DFT results

Co3S4 [Fd-3m] by PBEsol → average DOS within approximately ±0.4 eV of the Fermi level 0.670 states/eV per atom